Relaxed structures from a DFT study of interstitial As in Mg3CdTe4 (P-43m)

They can include metastable forms and reference structures, such as a clean host or a free molecule. Learned potentials proposed many of the starting structures, and made any amorphous part.

A periodic cell (AsCd6Mg18Te24, charge +2, net moment 1 μB), relaxed in HSE06:
49
Lattice="6.4584 -6.4584 6.4584 6.4584 -6.4584 -6.4584 6.4584 12.9167 0" pbc="T T T"
Te 7.998 -4.835 -4.865
Te 8.089 1.672 -4.794
Te 11.282 4.836 -4.799
As 9.976 -3.504 -3.526
Mg 9.656 -6.596 -3.207
Mg 6.353 -3.19 -3.17
Mg 9.66 0.084 -3.162
Mg 12.897 3.232 -3.213
Mg 9.686 6.486 -3.233
Te 1.683 -1.669 -1.651
Te 8.129 4.789 -1.661
Te 8.057 -1.606 -1.608
Te 14.556 -1.599 -1.587
Te 4.841 1.617 -1.65
Te 11.288 1.653 -1.606
Te 17.709 1.664 -1.631
Te 14.507 4.814 -1.598
Te 11.262 8.081 -1.603
Te 11.304 -4.855 -1.531
Mg 3.23 3.236 -0.162
Cd 6.675 6.653 -0.224
Mg 16.142 -3.2 0.03
Cd 12.908 0.028 0.024
Mg 16.097 3.214 0.017
Mg 9.717 3.25 0.025
Cd 12.887 6.458 0.025
Mg 9.693 9.674 0.035
Mg 9.633 -3.179 0.094
Cd 6.422 0.038 0.054
Cd 13.092 -6.63 0.191
Te 11.226 -8.086 1.639
Te 8.063 -4.824 1.644
Te 4.824 -1.632 1.643
Te 11.28 -1.61 1.644
Te 8.106 1.639 1.624
Te 4.854 4.921 1.591
Te 14.535 1.634 1.655
Te 11.277 4.837 1.663
Te 8.086 8.107 1.67
Mg 9.66 -6.424 3.228
Mg 6.435 -3.247 3.222
Mg 12.884 -3.2 3.234
Mg 9.708 0.028 3.215
Mg 12.911 3.236 3.218
Mg 9.679 6.451 3.235
Mg 6.605 3.239 3.252
Te 8.078 -1.613 4.769
Te 11.248 1.671 4.833
Cd 12.741 6.255 6.233

A periodic cell (AsCd6Mg18Te24, charge +1), relaxed in HSE06:
49
Lattice="6.4584 -6.4584 6.4584 6.4584 -6.4584 -6.4584 6.4584 12.9167 0" pbc="T T T"
As 12.192 7.17 -5.371
Te 11.179 -1.726 -4.803
Te 8.16 1.727 -4.82
Te 8.094 -4.894 -4.499
Te 11.331 4.83 -4.479
Mg 9.671 0.008 -3.24
Mg 9.789 -6.619 -3.03
Mg 6.443 -3.157 -3.049
Mg 13.093 3.143 -3.047
Mg 9.594 6.48 -3.02
Te 14.591 -1.628 -1.666
Te 4.771 1.646 -1.671
Te 11.318 -4.805 -1.606
Te 8.12 -1.563 -1.565
Te 11.277 1.615 -1.638
Te 4.835 -4.831 -1.532
Te 8.013 4.787 -1.537
Te 8.211 -8.203 -1.442
Cd 12.896 -0.061 -0.055
Cd 6.504 -6.496 0.013
Cd 13.045 -6.383 -0.033
Mg 9.721 -3.2 0.006
Mg 16.216 -3.118 0.022
Cd 6.466 0.118 -0.035
Mg 3.135 3.134 0.011
Mg 9.686 3.197 0.005
Cd 6.281 6.393 -0.009
Mg 9.902 -9.871 0.105
Mg 9.69 9.668 0.084
Te 7.954 8.079 1.535
Te 11.478 -8.119 1.565
Te 8.144 -4.835 1.6
Te 11.29 -1.614 1.649
Te 4.814 -1.528 1.554
Te 14.613 1.478 1.578
Te 11.309 4.778 1.607
Te 8.1 1.643 1.661
Mg 9.846 -6.473 3.048
Mg 6.543 -3.087 3.03
Mg 9.565 6.403 3.016
Mg 12.924 3.064 3.068
Mg 12.903 -3.211 3.233
Mg 9.696 0.012 3.241
Mg 6.468 3.228 3.23
Te 4.649 -4.629 4.332
Te 8.339 -8.337 4.478
Te 8.115 -1.659 4.814
Te 11.262 1.688 4.824
Cd 12.968 6.398 5.22

A periodic cell (AsCd6Mg18Te24, net moment 1 μB), relaxed in HSE06 with forces of up to 0.16 eV/Å left:
49
Lattice="6.4584 -6.4584 6.4584 6.4584 -6.4584 -6.4584 6.4584 12.9167 0" pbc="T T T"
Te 8.091 1.524 -4.859
Te 11.155 4.66 -4.912
Te 8.972 -3.94 -4.548
As 7.195 -5.755 -4.353
Mg 12.795 -3.254 -3.269
Mg 9.672 -0.093 -3.254
Mg 9.705 6.38 -3.289
Mg 12.823 3.199 -3.246
Mg 9.561 -6.499 -3.11
Mg 6.441 -3.336 -3.137
Te 4.87 1.569 -1.791
Te 14.478 -1.693 -1.687
Te 11.226 1.574 -1.651
Te 8.076 4.796 -1.7
Te 11.269 -4.897 -1.586
Te 8.036 -1.64 -1.589
Te 14.497 4.679 -1.556
Te 11.173 8.048 -1.583
Mg 3.507 3.527 -0.441
Mg 16.049 -3.347 -0.096
Mg 9.645 3.209 -0.056
Cd 6.576 6.58 -0.119
Cd 12.9 -6.555 0.014
Mg 9.656 -3.265 -0.021
Cd 6.412 0.016 0.016
Cd 12.886 -0.044 -0.044
Mg 16.148 3.106 0.017
Cd 12.864 6.402 -0.031
Mg 9.639 9.733 0.007
Te 4.944 4.961 1.515
Te 11.311 -8.23 1.632
Te 8.048 -4.87 1.584
Te 11.257 -1.67 1.598
Te 4.724 -1.563 1.641
Te 14.526 1.539 1.617
Te 8.027 1.682 1.596
Te 11.223 4.783 1.599
Te 8.086 8.139 1.642
Mg 9.681 -6.517 3.117
Mg 12.953 -3.263 3.119
Mg 6.387 -3.249 3.118
Mg 9.655 0.029 3.1
Mg 12.89 3.189 3.138
Mg 9.614 6.398 3.181
Te 8.018 -1.586 4.646
Te 11.262 1.608 4.73
Te 14.545 4.774 4.714
Te 11.23 8.06 4.718
Cd 12.799 6.328 6.253

A periodic cell (AsCd6Mg18Te24, charge -1), relaxed in HSE06:
49
Lattice="6.4584 -6.4584 6.4584 6.4584 -6.4584 -6.4584 6.4584 12.9167 0" pbc="T T T"
Te 8.102 1.519 -4.861
Te 11.178 4.688 -4.914
Te 9.074 -3.867 -4.556
As 7.224 -5.719 -4.313
Mg 6.466 -3.468 -3.252
Mg 12.689 -3.296 -3.281
Mg 9.641 -0.165 -3.264
Mg 9.765 6.41 -3.266
Mg 9.451 -6.491 -3.224
Mg 12.817 3.239 -3.206
Te 4.883 1.575 -1.809
Te 14.443 -1.732 -1.705
Te 11.195 1.558 -1.665
Te 8.091 4.809 -1.715
Te 11.227 -4.964 -1.57
Te 7.985 -1.683 -1.593
Te 14.508 4.661 -1.502
Te 11.148 8.085 -1.522
Mg 3.526 3.525 -0.42
Mg 16.058 -3.323 -0.079
Cd 12.883 -0.045 -0.065
Mg 9.629 3.199 -0.055
Cd 6.623 6.634 -0.141
Cd 12.897 -6.567 0.018
Mg 9.639 -3.28 -0.033
Mg 3.168 -3.151 0.039
Cd 6.413 0.001 0.003
Mg 16.159 3.086 0.036
Cd 12.857 6.411 -0.039
Te 5.005 5.03 1.491
Te 11.319 -8.243 1.637
Te 8.044 -4.875 1.605
Te 11.249 -1.668 1.587
Te 14.526 1.512 1.627
Te 8.003 1.686 1.603
Te 11.207 4.779 1.599
Te 4.74 -1.559 1.653
Te 8.081 8.172 1.679
Mg 9.698 -6.529 3.113
Mg 6.378 -3.252 3.131
Mg 12.96 -3.257 3.107
Mg 9.644 0.031 3.097
Mg 12.898 3.197 3.125
Mg 9.593 6.388 3.19
Te 8.031 -1.593 4.646
Te 11.258 1.626 4.72
Te 14.542 4.777 4.705
Te 11.229 8.036 4.72
Cd 12.893 6.406 6.306

A periodic cell (AsCd6Mg18Te24, charge -3), relaxed in HSE06:
49
Lattice="6.4584 -6.4584 6.4584 6.4584 -6.4584 -6.4584 6.4584 12.9167 0" pbc="T T T"
Te 7.733 -5.176 -5.13
Te 11.194 4.666 -4.925
Te 8.236 1.484 -4.579
Mg 9.872 6.524 -3.309
As 9.692 -3.233 -3.206
Mg 12.914 3.231 -3.216
Mg 9.634 -5.935 -3.13
Mg 6.999 -3.248 -3.149
Mg 12.381 -3.21 -3.147
Mg 9.741 -0.525 -3.134
Te 8.214 4.851 -1.814
Te 8.118 -8.012 -1.66
Te 4.963 -4.742 -1.656
Te 14.414 -1.716 -1.659
Te 11.259 1.553 -1.658
Te 4.682 1.803 -1.528
Te 11.613 -5.174 -1.213
Te 7.77 -1.289 -1.218
Mg 9.692 -3.23 -0.463
Cd 6.691 6.721 -0.33
Mg 9.773 -9.609 -0.044
Cd 6.49 -6.423 0.026
Mg 15.977 -3.396 -0.026
Mg 3.397 -3.062 -0.025
Cd 12.892 -0.034 0.027
Mg 9.603 3.151 -0.044
Cd 13.185 -6.786 0.335
Cd 6.196 0.317 0.328
Mg 3.227 3.234 0.55
Te 5.183 5.181 1.329
Te 11.207 4.841 1.549
Te 8.174 8.255 1.532
Te 8.166 -4.748 1.57
Te 11.212 -1.707 1.569
Te 14.625 1.625 1.552
Te 11.366 -8.301 1.858
Te 4.684 -1.485 1.878
Te 8.007 1.84 1.853
Mg 12.915 3.234 3.043
Mg 9.5 6.398 3.145
Mg 9.781 -6.386 3.194
Mg 12.879 -3.279 3.218
Mg 6.495 -3.182 3.219
Mg 9.596 -0.067 3.193
Te 11.24 1.717 4.638
Te 14.596 4.747 4.638
Te 11.158 8.063 4.645
Te 8.238 -1.803 4.926
Cd 12.683 6.196 6.131

A periodic cell (AsCd6Mg18Te24, charge +5), relaxed in HSE06:
49
Lattice="6.4584 -6.4584 6.4584 6.4584 -6.4584 -6.4584 6.4584 12.9167 0" pbc="T T T"
Te 11.46 4.721 -4.785
Te 8.112 -4.713 -4.701
Te 8.138 1.675 -4.718
Mg 9.702 6.258 -3.402
Mg 9.838 0.023 -3.348
As 6.621 -3.213 -3.175
Mg 13.087 3.091 -3.224
Mg 6.485 3.315 -3.216
Mg 9.824 -6.466 -3.06
Te 5.023 -4.713 -1.71
Te 8.063 -1.668 -1.658
Te 11.358 1.592 -1.667
Te 8.209 -8.143 -1.622
Te 11.392 -4.761 -1.647
Te 14.707 -1.695 -1.62
Te 4.849 1.745 -1.561
Te 8.166 4.873 -1.646
Cd 13.29 -6.172 -0.22
Cd 12.843 -0.235 -0.213
Mg 16.209 3.03 -0.169
Mg 9.721 3.179 -0.119
Mg 9.825 -3.304 0.044
Mg 3.349 3.451 0.02
Cd 6.51 6.459 -0.028
Mg 16.228 -3.271 0.062
Cd 6.405 0.123 0.057
Cd 19.211 0.095 0.115
Mg 3.198 -3.06 0.165
Cd 13.175 6.182 0.22
Te 8.15 -4.824 1.604
Te 11.299 -1.62 1.622
Te 8.209 1.588 1.557
Te 14.564 1.619 1.613
Te 11.242 4.791 1.556
Te 8.223 8.031 1.563
Te 4.86 -1.542 1.661
Te 4.986 4.822 1.679
Te 11.514 -8.199 1.775
Mg 6.524 -3.178 3.179
Mg 9.734 -0.001 3.22
Mg 6.648 3.208 3.184
Mg 12.713 3.182 3.213
Mg 16.043 3.227 3.221
Mg 9.734 6.411 3.21
Mg 9.677 -6.242 3.393
Te 4.959 -4.865 4.711
Te 8.137 -1.651 4.799
Te 14.518 4.854 4.806
Te 11.282 1.58 4.869

A periodic cell (AsCd6Mg18Te24, charge -2, net moment 1 μB), relaxed in HSE06:
49
Lattice="6.4584 -6.4584 6.4584 6.4584 -6.4584 -6.4584 6.4584 12.9167 0" pbc="T T T"
Te 7.823 -5.139 -5.128
Te 11.247 4.708 -4.932
Te 8.213 1.51 -4.639
Mg 9.869 6.522 -3.321
Mg 6.859 -3.259 -3.188
Mg 9.757 -0.384 -3.178
Mg 12.919 3.224 -3.234
Mg 9.569 -5.979 -3.076
Mg 12.406 -3.154 -3.09
As 9.52 -3.08 -3.095
Te 8.241 4.827 -1.821
Te 8.108 -8.035 -1.655
Te 14.442 -1.711 -1.652
Te 11.275 1.563 -1.658
Te 4.949 -4.761 -1.647
Te 4.717 1.769 -1.538
Te 11.56 -5.129 -1.272
Te 7.824 -1.327 -1.241
Mg 9.694 -3.247 -0.28
Cd 6.703 6.64 -0.32
Mg 9.765 -9.633 -0.047
Cd 6.476 -6.452 0.027
Mg 16.031 -3.361 -0.023
Mg 3.375 -3.101 -0.009
Cd 12.909 -0.032 0.016
Mg 9.616 3.146 -0.037
Cd 13.173 -6.747 0.257
Cd 6.197 0.306 0.351
Mg 3.18 3.284 0.42
Te 5.149 5.091 1.337
Te 8.158 8.202 1.541
Te 8.142 -4.786 1.598
Te 11.241 -1.688 1.594
Te 14.623 1.62 1.552
Te 11.215 4.818 1.563
Te 11.365 -8.257 1.795
Te 8.005 1.834 1.846
Te 4.674 -1.495 1.865
Mg 12.914 3.207 3.058
Mg 9.781 -6.407 3.205
Mg 12.897 -3.274 3.224
Mg 6.466 -3.199 3.205
Mg 9.62 -0.036 3.186
Mg 9.535 6.394 3.157
Te 14.622 4.714 4.634
Te 11.264 1.686 4.679
Te 11.188 8.052 4.673
Te 8.212 -1.775 4.865
Cd 12.769 6.202 6.12

A periodic cell (AsCd6Mg18Te24, charge +4, net moment 1 μB), relaxed in HSE06:
49
Lattice="6.4584 -6.4584 6.4584 6.4584 -6.4584 -6.4584 6.4584 12.9167 0" pbc="T T T"
Cd 6.346 -6.347 -6.335
Te 8.178 -4.759 -4.769
Te 11.418 4.749 -4.82
Te 8.152 1.662 -4.748
Mg 9.834 0.025 -3.324
Mg 9.718 6.284 -3.344
As 6.623 -3.209 -3.219
Mg 13.022 3.13 -3.228
Mg 6.504 3.283 -3.217
Mg 9.818 -6.47 -3.115
Te 8.168 -8.115 -1.656
Te 4.958 -4.777 -1.672
Te 8.132 -1.656 -1.665
Te 11.382 -4.803 -1.628
Te 14.676 -1.676 -1.625
Te 11.344 1.611 -1.636
Te 4.883 1.693 -1.587
Te 8.165 4.844 -1.636
Cd 13.232 -6.258 -0.164
Cd 12.847 -0.201 -0.172
Mg 16.191 3.113 -0.155
Mg 9.717 3.191 -0.053
Mg 9.815 -3.289 0.03
Mg 16.215 -3.27 0.025
Cd 6.466 0.065 0.024
Mg 3.375 3.388 0
Cd 6.526 6.451 -0.019
Cd 6.69 -6.674 0.18
Mg 3.236 -3.127 0.155
Te 8.138 -4.802 1.61
Te 4.884 -1.569 1.645
Te 11.311 -1.634 1.638
Te 8.18 1.592 1.592
Te 14.573 1.633 1.625
Te 11.265 4.822 1.583
Te 8.185 8.053 1.602
Te 11.406 -8.112 1.675
Te 4.971 4.823 1.671
Mg 6.514 -3.186 3.208
Mg 9.737 0.002 3.222
Mg 6.604 3.203 3.209
Mg 12.753 3.211 3.229
Mg 16.102 3.231 3.226
Mg 9.726 6.435 3.224
Mg 9.704 -6.27 3.327
Te 8.097 -8.067 4.818
Te 4.932 -4.85 4.755
Te 8.157 -1.661 4.81
Te 11.307 1.584 4.859

A periodic cell (AsCd6Mg18Te24, charge +4, net moment 1 μB), relaxed in DD-RSH-CAM:
49
Lattice="6.4584 -6.4584 6.4584 6.4584 -6.4584 -6.4584 6.4584 12.9167 0" pbc="T T T"
Cd 6.349 -6.351 -6.339
Te 8.178 -4.749 -4.759
Te 11.415 4.747 -4.817
Te 8.155 1.665 -4.747
Mg 9.834 0.029 -3.326
Mg 9.717 6.28 -3.344
As 6.628 -3.209 -3.218
Mg 13.02 3.131 -3.226
Mg 6.504 3.282 -3.22
Mg 9.819 -6.469 -3.113
Te 8.172 -8.118 -1.659
Te 4.958 -4.767 -1.683
Te 8.135 -1.668 -1.676
Te 11.379 -4.797 -1.632
Te 14.677 -1.679 -1.628
Te 11.34 1.614 -1.639
Te 4.88 1.699 -1.59
Te 8.168 4.838 -1.64
Cd 13.228 -6.26 -0.162
Cd 12.849 -0.199 -0.169
Mg 16.191 3.113 -0.159
Mg 9.718 3.19 -0.051
Mg 9.816 -3.293 0.031
Mg 16.215 -3.268 0.025
Cd 6.467 0.067 0.025
Mg 3.374 3.389 -0.001
Cd 6.526 6.449 -0.018
Cd 6.685 -6.67 0.176
Mg 3.236 -3.127 0.159
Te 8.14 -4.8 1.613
Te 11.308 -1.639 1.639
Te 8.184 1.596 1.596
Te 14.579 1.638 1.63
Te 11.263 4.819 1.586
Te 8.189 8.058 1.608
Te 11.407 -8.122 1.684
Te 4.88 -1.572 1.651
Te 4.964 4.818 1.676
Mg 6.515 -3.187 3.209
Mg 9.738 0.001 3.22
Mg 6.604 3.203 3.208
Mg 12.749 3.21 3.229
Mg 16.1 3.231 3.226
Mg 9.726 6.433 3.224
Mg 9.706 -6.266 3.328
Te 8.104 -8.072 4.812
Te 4.928 -4.848 4.751
Te 8.161 -1.663 4.807
Te 11.301 1.586 4.856

A periodic cell (AsCd6Mg18Te24, charge +3), relaxed in DD-RSH-CAM:
49
Lattice="6.4584 -6.4584 6.4584 6.4584 -6.4584 -6.4584 6.4584 12.9167 0" pbc="T T T"
Cd 6.409 -6.33 -6.323
Te 8.237 -4.769 -4.785
Te 8.171 1.656 -4.761
Te 11.394 4.774 -4.832
Mg 9.823 0.015 -3.291
Mg 9.729 6.294 -3.28
Mg 9.824 -6.459 -3.15
Mg 3.257 -3.222 -3.237
As 6.628 -3.204 -3.235
Mg 6.509 3.247 -3.219
Mg 12.986 3.156 -3.235
Te 8.144 -8.095 -1.698
Te 8.192 -1.662 -1.664
Te 4.884 -4.825 -1.629
Te 11.378 -4.8 -1.625
Te 14.664 -1.673 -1.629
Te 1.668 -1.627 -1.646
Te 11.342 1.626 -1.624
Te 4.885 1.661 -1.614
Te 8.155 4.802 -1.628
Mg 16.176 3.18 -0.162
Cd 13.185 -6.3 -0.126
Cd 12.863 -0.171 -0.139
Mg 9.808 -3.27 0.027
Mg 16.217 -3.263 0.014
Cd 6.503 0.027 -0.007
Mg 9.721 3.19 -0.016
Mg 3.378 3.342 -0.012
Cd 6.54 6.448 -0.013
Cd 6.668 -6.628 0.142
Mg 3.254 -3.182 0.147
Te 11.286 -8.043 1.592
Te 8.114 -4.768 1.611
Te 4.885 -1.587 1.637
Te 8.166 1.596 1.614
Te 14.603 1.638 1.636
Te 11.289 4.819 1.603
Te 8.17 8.06 1.64
Te 11.325 -1.642 1.655
Te 4.95 4.824 1.66
Mg 6.494 -3.184 3.223
Mg 9.733 -0.006 3.225
Mg 6.578 3.212 3.209
Mg 12.792 3.207 3.235
Mg 9.738 6.437 3.234
Mg 9.698 -6.281 3.263
Te 4.917 -4.844 4.782
Te 8.161 -1.666 4.816
Te 11.312 1.587 4.851

A periodic cell (AsCd6Mg18Te24, charge +2, net moment 1 μB), relaxed in DD-RSH-CAM:
49
Lattice="6.4584 -6.4584 6.4584 6.4584 -6.4584 -6.4584 6.4584 12.9167 0" pbc="T T T"
Te 8.005 -4.826 -4.856
Te 11.303 -1.544 -4.859
Te 8.091 1.676 -4.793
Te 11.279 4.833 -4.796
As 9.98 -3.508 -3.53
Mg 9.656 -6.605 -3.206
Mg 6.346 -3.189 -3.167
Mg 9.658 0.092 -3.159
Mg 12.896 3.232 -3.215
Mg 9.686 6.484 -3.235
Te 1.686 -1.673 -1.656
Te 4.839 1.62 -1.656
Te 8.132 4.786 -1.664
Te 8.063 -1.612 -1.614
Te 14.563 -1.602 -1.588
Te 11.285 1.658 -1.608
Te 17.704 1.667 -1.634
Te 14.51 4.807 -1.6
Te 11.255 8.084 -1.605
Te 11.298 -4.847 -1.539
Mg 3.229 3.236 -0.17
Cd 6.673 6.65 -0.223
Mg 16.143 -3.202 0.032
Cd 12.908 0.028 0.025
Mg 16.099 3.214 0.018
Mg 9.716 3.252 0.025
Cd 12.886 6.457 0.026
Mg 9.691 9.674 0.034
Mg 9.631 -3.178 0.1
Cd 6.424 0.038 0.052
Cd 13.089 -6.627 0.187
Te 11.222 -8.089 1.641
Te 8.066 -4.821 1.65
Te 4.822 -1.638 1.645
Te 11.277 -1.614 1.649
Te 8.112 1.641 1.626
Te 14.54 1.638 1.659
Te 11.272 4.833 1.667
Te 8.089 8.111 1.673
Mg 9.66 -6.426 3.228
Mg 6.434 -3.248 3.224
Mg 12.887 -3.199 3.233
Mg 9.709 0.029 3.217
Mg 12.911 3.236 3.218
Mg 9.679 6.453 3.234
Mg 6.614 3.24 3.253
Te 8.081 -1.615 4.763
Te 11.246 1.676 4.829
Cd 12.743 6.256 6.236

A periodic cell (AsCd6Mg18Te24, charge +1), relaxed in DD-RSH-CAM:
49
Lattice="6.4584 -6.4584 6.4584 6.4584 -6.4584 -6.4584 6.4584 12.9167 0" pbc="T T T"
As 12.194 7.169 -5.363
Te 11.175 -1.731 -4.8
Te 8.165 1.733 -4.816
Te 8.084 -4.899 -4.503
Te 11.336 4.84 -4.484
Mg 9.672 0.008 -3.24
Mg 13.091 3.148 -3.05
Mg 9.785 -6.617 -3.034
Mg 6.442 -3.158 -3.048
Mg 9.596 6.48 -3.021
Te 14.596 -1.632 -1.67
Te 4.767 1.65 -1.674
Te 11.313 -4.802 -1.611
Te 8.124 -1.568 -1.569
Te 11.274 1.621 -1.643
Te 4.83 -4.828 -1.534
Te 8.017 4.783 -1.541
Te 8.216 -8.207 -1.447
Cd 12.896 -0.061 -0.055
Cd 6.504 -6.497 0.013
Cd 13.046 -6.383 -0.033
Mg 9.721 -3.201 0.007
Mg 16.219 -3.116 0.024
Cd 6.466 0.118 -0.035
Mg 3.133 3.131 0.013
Mg 9.687 3.198 0.006
Cd 6.281 6.393 -0.008
Mg 9.903 -9.871 0.105
Mg 9.69 9.668 0.083
Te 7.958 8.084 1.539
Te 11.475 -8.124 1.569
Te 8.147 -4.832 1.606
Te 4.81 -1.532 1.558
Te 14.617 1.481 1.582
Te 11.306 4.775 1.613
Te 11.286 -1.618 1.652
Te 8.104 1.647 1.665
Mg 9.846 -6.474 3.049
Mg 6.54 -3.088 3.031
Mg 9.566 6.406 3.017
Mg 12.927 3.064 3.07
Mg 12.902 -3.21 3.233
Mg 9.696 0.012 3.242
Mg 6.467 3.228 3.23
Te 4.646 -4.628 4.334
Te 8.346 -8.342 4.475
Te 8.119 -1.664 4.81
Te 11.258 1.693 4.82
Cd 12.97 6.396 5.218

A periodic cell (AsCd6Mg18Te24, net moment 1 μB), relaxed in DD-RSH-CAM with forces of up to 0.11 eV/Å left:
49
Lattice="6.4584 -6.4584 6.4584 6.4584 -6.4584 -6.4584 6.4584 12.9167 0" pbc="T T T"
Te 8.094 1.529 -4.857
Te 11.154 4.661 -4.907
Te 8.962 -3.951 -4.557
As 7.198 -5.752 -4.35
Mg 12.798 -3.253 -3.269
Mg 9.672 -0.089 -3.254
Mg 9.703 6.38 -3.287
Mg 12.825 3.198 -3.244
Mg 9.565 -6.499 -3.107
Mg 6.44 -3.333 -3.133
Te 4.867 1.575 -1.795
Te 14.483 -1.697 -1.689
Te 11.222 1.579 -1.654
Te 8.078 4.79 -1.703
Te 11.269 -4.89 -1.586
Te 8.042 -1.642 -1.591
Te 14.503 4.675 -1.56
Te 11.168 8.052 -1.587
Mg 3.503 3.523 -0.439
Mg 16.051 -3.345 -0.094
Mg 9.645 3.209 -0.055
Cd 6.575 6.579 -0.118
Cd 12.902 -6.556 0.014
Mg 9.656 -3.264 -0.018
Cd 6.411 0.017 0.016
Cd 12.886 -0.044 -0.044
Mg 16.147 3.107 0.018
Cd 12.864 6.401 -0.032
Mg 9.639 9.732 0.007
Te 4.94 4.956 1.519
Te 11.307 -8.234 1.636
Te 8.051 -4.866 1.588
Te 11.254 -1.673 1.602
Te 4.721 -1.568 1.645
Te 14.53 1.543 1.621
Te 8.031 1.685 1.598
Te 11.219 4.78 1.602
Te 8.089 8.143 1.645
Mg 9.682 -6.516 3.118
Mg 12.953 -3.263 3.118
Mg 6.388 -3.249 3.119
Mg 9.655 0.03 3.099
Mg 12.889 3.189 3.138
Mg 9.613 6.398 3.18
Te 8.024 -1.59 4.642
Te 11.257 1.611 4.727
Te 14.551 4.768 4.708
Te 11.224 8.066 4.712
Cd 12.798 6.326 6.246

A periodic cell (AsCd6Mg18Te24, charge -1), relaxed in DD-RSH-CAM:
49
Lattice="6.4584 -6.4584 6.4584 6.4584 -6.4584 -6.4584 6.4584 12.9167 0" pbc="T T T"
Te 8.105 1.524 -4.86
Te 11.174 4.685 -4.907
Te 9.069 -3.872 -4.565
As 7.231 -5.713 -4.309
Mg 12.695 -3.295 -3.281
Mg 9.641 -0.161 -3.265
Mg 9.762 6.41 -3.265
Mg 9.452 -6.491 -3.22
Mg 6.465 -3.467 -3.247
Mg 12.819 3.237 -3.206
Te 4.881 1.581 -1.816
Te 14.45 -1.735 -1.708
Te 11.192 1.563 -1.668
Te 8.094 4.803 -1.718
Te 11.225 -4.956 -1.573
Te 7.992 -1.685 -1.596
Te 14.512 4.655 -1.505
Te 11.14 8.088 -1.524
Mg 3.525 3.523 -0.42
Mg 16.06 -3.323 -0.078
Cd 12.884 -0.044 -0.065
Mg 9.629 3.2 -0.055
Cd 6.62 6.63 -0.139
Cd 12.898 -6.569 0.016
Mg 9.64 -3.279 -0.031
Mg 3.167 -3.152 0.041
Cd 6.41 0.001 0.001
Mg 16.159 3.086 0.037
Cd 12.858 6.412 -0.041
Te 5 5.024 1.497
Te 11.314 -8.247 1.642
Te 8.048 -4.871 1.608
Te 11.247 -1.671 1.591
Te 14.53 1.517 1.632
Te 8.007 1.689 1.604
Te 11.204 4.776 1.601
Te 4.735 -1.564 1.658
Te 8.083 8.173 1.683
Mg 9.699 -6.529 3.113
Mg 6.378 -3.251 3.132
Mg 12.961 -3.257 3.105
Mg 9.645 0.033 3.096
Mg 12.897 3.197 3.126
Mg 9.594 6.389 3.19
Te 8.037 -1.596 4.639
Te 11.253 1.629 4.716
Te 14.546 4.773 4.702
Te 11.225 8.041 4.717
Cd 12.888 6.401 6.306

A periodic cell (AsCd6Mg18Te24, charge -2, net moment 1 μB), relaxed in DD-RSH-CAM with forces of up to 0.11 eV/Å left:
49
Lattice="6.4584 -6.4584 6.4584 6.4584 -6.4584 -6.4584 6.4584 12.9167 0" pbc="T T T"
Te 7.828 -5.138 -5.126
Te 11.244 4.706 -4.927
Te 8.214 1.516 -4.639
Mg 9.867 6.52 -3.321
Mg 6.856 -3.26 -3.19
Mg 9.757 -0.38 -3.18
Mg 12.919 3.225 -3.234
Mg 9.568 -5.982 -3.076
Mg 12.408 -3.152 -3.09
As 9.518 -3.077 -3.094
Te 8.243 4.823 -1.822
Te 8.11 -8.04 -1.656
Te 4.943 -4.759 -1.65
Te 14.447 -1.712 -1.653
Te 11.273 1.568 -1.66
Te 4.716 1.771 -1.543
Te 11.557 -5.125 -1.276
Te 7.83 -1.333 -1.244
Mg 9.696 -3.248 -0.276
Cd 6.703 6.64 -0.32
Mg 9.765 -9.633 -0.047
Cd 6.475 -6.452 0.028
Mg 16.033 -3.36 -0.023
Mg 3.374 -3.102 -0.008
Cd 12.909 -0.032 0.017
Mg 9.616 3.147 -0.037
Cd 13.173 -6.746 0.257
Cd 6.2 0.303 0.347
Mg 3.179 3.285 0.415
Te 5.147 5.086 1.337
Te 8.161 8.205 1.546
Te 8.145 -4.784 1.603
Te 11.239 -1.691 1.598
Te 14.626 1.624 1.556
Te 11.212 4.814 1.568
Te 11.36 -8.258 1.797
Te 8.008 1.835 1.846
Te 4.673 -1.5 1.866
Mg 12.915 3.207 3.06
Mg 9.781 -6.407 3.206
Mg 12.897 -3.274 3.224
Mg 6.465 -3.198 3.206
Mg 9.62 -0.036 3.185
Mg 9.535 6.395 3.157
Te 14.626 4.711 4.631
Te 11.26 1.689 4.676
Te 11.184 8.057 4.67
Te 8.213 -1.776 4.859
Cd 12.768 6.201 6.12

A periodic cell (AsCd6Mg18Te24, charge -3), relaxed in DD-RSH-CAM:
49
Lattice="6.4584 -6.4584 6.4584 6.4584 -6.4584 -6.4584 6.4584 12.9167 0" pbc="T T T"
Te 7.725 -5.182 -5.132
Te 11.189 4.66 -4.918
Te 8.238 1.484 -4.573
Mg 9.873 6.527 -3.311
As 9.693 -3.233 -3.206
Mg 12.915 3.232 -3.215
Mg 9.634 -5.933 -3.131
Mg 6.999 -3.248 -3.148
Mg 12.38 -3.212 -3.147
Mg 9.74 -0.527 -3.13
Te 8.22 4.847 -1.825
Te 8.123 -8.01 -1.663
Te 4.961 -4.741 -1.654
Te 14.418 -1.717 -1.662
Te 11.258 1.559 -1.658
Te 4.679 1.804 -1.53
Te 11.616 -5.183 -1.21
Te 7.763 -1.286 -1.212
Mg 9.694 -3.23 -0.465
Cd 6.697 6.727 -0.339
Mg 9.773 -9.609 -0.046
Cd 6.493 -6.423 0.031
Mg 15.975 -3.4 -0.026
Mg 3.399 -3.057 -0.026
Cd 12.891 -0.035 0.029
Mg 9.602 3.153 -0.046
Cd 13.187 -6.791 0.339
Cd 6.192 0.32 0.333
Mg 3.228 3.232 0.553
Te 5.183 5.188 1.327
Te 8.178 8.264 1.533
Te 8.174 -4.742 1.574
Te 11.204 -1.711 1.573
Te 14.626 1.63 1.551
Te 11.204 4.836 1.551
Te 11.365 -8.303 1.858
Te 4.683 -1.487 1.885
Te 8.013 1.84 1.855
Mg 12.917 3.236 3.042
Mg 9.499 6.398 3.141
Mg 9.783 -6.385 3.194
Mg 12.877 -3.28 3.218
Mg 6.494 -3.184 3.22
Mg 9.594 -0.069 3.197
Te 11.235 1.724 4.629
Te 14.604 4.746 4.631
Te 11.154 8.065 4.639
Te 8.237 -1.809 4.927
Cd 12.677 6.187 6.125
